Simulation summary

Q: What does PET-OMAD-S (machine-learned potential) give for calcium titanium oxide (CaTiO3) [R-3, rhombohedral] (remark: without LO-TO splitting)?
A: The highest zone-center phonon frequency is 681 cm-1.